Computed values

At the vdW-DF-cx level, Fe2Ga2O5 (P-3m1) (opposite spins on successive (11-20) layers) shows a DOS within ~0.4 eV of EF of 0.626 states/eV per atom and a highest spin magnetic moment among all atomic sites of 3.552 μ_B.
At the r²SCAN level, WMoS6 (P3m1) shows a heat of formation of -0.12 eV/atom.
At the SCAN level, Ga3O (P6322) shows a DOS within ~0.2 eV of EF of 0.167 states/eV per atom.
According to r²SCAN, In3Ga4P6As (Cm) ((100) biaxial strain, ε = -2.25%) has a cell volume per atom of 22.1 A^3/atom.
According to PBEsol+DMFT, MgVS2 (C2/m) has a maximum dynamically screened moment of a d shell in the paramagnetic state of 2.922 μ_B and a max. d-shell μ_inst of 3.049 μ_B.
According to WC, BaSrMg5Ag5 (Pmmm) has a DOS within ~0.4 eV of EF of 0.516 states/eV per atom.
According to r²SCAN, NaLiNb2Te4 (P-3m1) has a heat of formation of -0.78 eV/atom.
At the r²SCAN level, alpha-B2O3 (P3121) (ε_[0001] = +1.5%, uniaxial) shows an average electron effective mass of 1.57 m₀.
At the DFT-LDA level, TiTaNbCo (F-43m) shows a heat of formation of -0.12 eV/atom.
According to r²SCAN, RbMg3CdP3 (Pmm2) has a G_VRH of 17.25 GPa, a Young's modulus (Voigt–Reuss–Hill average) of 43.98 GPa, a polycrystalline Poisson's ratio ν (Hill average) of 0.275, a longitudinal sound velocity vl (polycrystalline) of 4.250 km s⁻¹ and a polycrystalline transverse sound velocity of 2.367 km s⁻¹.
At the DD-r²SCANH level, YbI2 (Pnma) (remark: 4f levels left out) shows a computed smallest direct gap of 5.069 eV.
At the MACE-MPA-0 (machine-learned potential) level, NdGeSi (Cmcm) shows a heat of formation of -0.56 eV/atom.
According to r²SCAN, MnAl4 (I4/m) (remark: doubtful) has a lowest zone-center optical phonon frequency (negative if imaginary) of 201.6 1/cm.
At the GGA-PBEsol level, PtNi7 (P-6m2) ((0001) biaxial strain, ε = +1.2%) (remark: doubtful) shows a strain energy Es of 4.240 meV atom⁻¹.
According to PET-OMAD-S (machine-learned potential), In2Al3N4P (I-4m2) has a C44 of 16.45 GPa, a polycrystalline Poisson's ratio ν (Hill average) of 0.396, an empirical-model Hv of 4.823 GPa, a longitudinal sound velocity vl (polycrystalline) of 6.216 km s⁻¹, a polycrystalline transverse sound velocity of 2.575 km s⁻¹ and a θD^el of 362.4 K.
According to HSE, NiPdAuZn3 (I4/mmm) has a DOS within ~0.4 eV of EF of 0.237 states/eV per atom.
At the GLLB-SC level, HfOSe (P4/nmm) ((110) biaxial strain, ε = -2.25%) shows a computed smallest direct gap of 1.451 eV.
According to MS0, C6H4Br2O2Te (Pc) (remark: doubtful) has an average electron effective mass of 2.20 m₀.
At the GGA-PBEsol level, PbHfSiO5 (C2/c) (-1.5% biaxial strain in the (100) plane) shows a hole conductivity effective mass (directional harmonic mean) of 1.044 m₀, a strain energy Es of 6.542 meV atom⁻¹ and a direction-averaged in-plane stress σip (positive for tension) of -4.962 GPa.
At the HSE level, Rb2SnH5F (I4mm) shows a computed smallest direct gap of 3.202 eV and a median of the energy distribution of optical transitions of 8.954 eV.
At the GGA-PBEsol level, LaFe2Zn2C (P4/mmm) (remark: doubtful: the cell is unstable against strain in DFT) shows a C44 of 94.30 GPa, a polycrystalline Poisson's ratio ν (Hill average) of 0.248, a longitudinal sound velocity vl (polycrystalline) of 5.857 km s⁻¹, a polycrystalline transverse sound velocity of 3.391 km s⁻¹ and a θD^el of 466.7 K.
According to r²SCAN, Fr3KBr4 (Cmmm) (ε_[010] = +3%, uniaxial) has an average electron effective mass of 0.37 m₀.
At the GGA-PBEsol level, BaFeRhO6 (P312) (remark: doubtful) shows a C13 of 57.43 GPa, a C33 of 107.6 GPa, a C44 of 33.49 GPa, a highest spin magnetic moment among all atomic sites of 1.775 μ_B, a polycrystalline Poisson's ratio ν (Hill average) of 0.332 and a longitudinal sound velocity vl (polycrystalline) of 5.346 km s⁻¹.
According to r²SCAN, ScCsSe2 (R-3m) has a C13 of 23.37 GPa, a C33 of 90.47 GPa, a C44 of 25.90 GPa, a polycrystalline Poisson's ratio ν (Hill average) of 0.245, a longitudinal sound velocity vl (polycrystalline) of 4.013 km s⁻¹ and a polycrystalline transverse sound velocity of 2.333 km s⁻¹.